The hydrogen–carbon complex (H_i–C_B) in hexagonal BN (at the measured lattice, charge +1, spin 1/2, about C3v symmetry, nucleus: N with 3 B at 1.47 Å, 1.79 Å from the atom with the most spin) was studied in r²SCAN on HSE06 geometries (remark: this charge is never the stable one), where its ¹⁴N nuclear quadrupole coupling constant equals 0.92 MHz and its spin density integrated over the atom's Voronoi cell equals 0.113 electrons. The etch step (*O)3SiCl + HF(g) + H2O(g) → (*O)2SiClF + *OH + H2O(g) (HF breaking the Si-O back bond, with H2O as the proton's relay) on α-cristobalite SiO2(101) with a surface chlorine density of 4.9 nm⁻² (computational cell spanning 1.63 nm² in the surface plane) was studied in r²SCAN+rVV10 (remark: this method missed its lab check on barriers), where its ΔE‡ relative to the adsorbed reactants equals 0.98 eV and its transition-state energy relative to the separated reactants equals 0.10 eV. a Si vacancy near the interface of HfO2/SiO2 on Si(110) (0.6 Å into the Si from interface 4, the lower (110) face of Si against SiO2, at a site bonded to 1 O + 3 Si) was studied in HSE06 hybrid DFT (remark: one site in one model; one charge is only metastable; the defect moves or rebonds away from this site; includes a wider rearrangement of the stack; not converged with the cell's size; this method missed its lab check; includes rebonding), where its configuration coordinate displacement ΔQ for the 0/-2 transition equals 24.5 amu^½ Å. Within r2SCAN meta-GGA, an O atom (bonded to 4 Ga; to 3 Ga without the defect; 3.89 Å from the defect) at interstitial H (charge +1; as a hydroxyl; nearest metals Ga at 2.4 Å, Ga at 2.5 Å, Ga at 2.9 Å, In at 3.0 Å and Ga at 3.1 Å) in a-In-Ga-O (cation ratio In:Ga = 1:5) (remark: such values missed their lab check; a learned potential made the glass; includes a lasting rearrangement of the glass) is found to have a C_Q (e²qQ/h) of ¹⁷O of 2.93 MHz and an EFG asymmetry parameter η of 0.33. An O atom (neighbours Ga at 1.86 Å (which has 3 O), Ga at 1.89 Å (4 O), Zn at 1.99 Å (4 O); H at 2.16 Å; 2.16 Å from the defect) at an O vacancy with one H 3.9 Å away (charge -1; as H on metal; the missing O was bonded to 3 Ga; the metals nearest to the vacant site are Ga at 1.3 Å, Ga at 1.5 Å, Zn at 1.8 Å, Zn at 3.2 Å and Zn at 3.3 Å) in a-Ga-Zn-O (cation ratio Ga:Zn = 1:1) was studied in LAK ΔSCF on r²SCAN geometries (remark: not checked against measurements; a learned potential made the glass; metals trap two of the electrons; without the cell's charged background, about 0.2 eV higher per unit of positive charge), where its ΔEB(O 1s) with respect to the pristine-film O average equals -0.28 eV. An O atom (bonded to 3 Ga at 1.84 to 1.90 Å) in amorphous In-Ga-Zn oxide (In:Ga:Zn = 1:4:1) (defect-free, quenched sample 3) was studied in r2SCAN meta-GGA (remark: such values missed their lab check; a learned potential made the glass; the sign means little, as η is near 1), where its C_Q (e²qQ/h) of ¹⁷O equals 4.93 MHz and its EFG asymmetry parameter η equals 0.91. Ni_Al at the 60° 1/2⟨110⟩ dislocation in Al [No. 225] (b = 1/2⟨110⟩, line direction ⟨110⟩, slip plane (111), defect spacing of 8.5 Å along the line) was studied in GGA-PBEsol (remark: the same calculation in r2SCAN missed its lab check), where its binding energy to the dislocation (positive = attractive) equals 0.35 eV. Within r²SCAN ΔSCF on r²SCAN+rVV10 geometries, an O atom (bonded to C, and to Zn of the surface; accepting an H bond from O; one of 2 alike) of intact adsorbed CO2 on (0001)-oriented wurtzite-phase ZnO, surface-hydroxylated to 5.6 bridging OH groups/nm² (coverage 0.92 × 10¹⁴ cm⁻²) (remark: the slab has an unscreened polarization field; a bond of the surface opens) is found to have a final-state contribution to the O 1s core-level shift relative to the substrate peak of 1.28 eV. Ag in place of one Ni atom 4.0 Å below the ferromagnetic Ni(111) surface was studied in BEEF-vdW on rescaled rev-vdW-DF2 geometries (remark: the same calculation in rev-vdW-DF2 missed its lab check on pure metals), where its E_f(Ag_Ni) vs. solid Ag and FM bulk Ni equals 1.23 eV. The reaction CH3* + H* → CH4(g) (recombinative desorption) at two bonded surface atoms (In-CH3 and As-H) on otherwise clean (110)-oriented InAs surface (cell cross-section 1.57 nm² parallel to the surface) was studied in transition-state theory on r²SCAN+rVV10 (remark: this method missed its lab check on barriers), where its base-10 logarithm of the barrier-crossing rate constant in s⁻¹ at 400 °C equals 2.0, its base-10 logarithm of the barrier-crossing rate constant in s⁻¹ at 550 °C equals 4.0 and its base-10 logarithm of the barrier-crossing rate constant in s⁻¹ at 700 °C equals 5.4. Dissolved La in NbSi2 [P6222] (rich limits set by the pure elements or spontaneous vacancies, ignoring other compounds) was studied in PBEsol on r²SCAN geometries (remark: the same calculation in r2SCAN missed its lab check), where its equilibrium activation energy Q for diffusion via Si vacancies in the Nb-rich limit, measured from its lowest-energy site equals 1.58 eV and its equilibrium activation energy for diffusion by the Si vacancy mechanism, relative to its most stable site (Si-rich limit) equals 4.82 eV. the aqueous conversion of [Mn(C2H4NO2)2(H2O)2] (distorted octahedral, sextet, ligand bound by 2 amine N and 2 carboxyl O) to [Mn(C2H4NO2)2(H2O)] (trigonal bipyramidal, sextet, ligand bound by 2 amine N and 2 carboxyl O) (balanced by liquid water; ligand, in any protonation state: glycinate) was studied in ωB97M-V/SMD//B3LYP-D4 with no outer waters (remark: not checked against measurements), where its standard Gibbs free energy change at 25 °C equals 7.1 kJ mol⁻¹.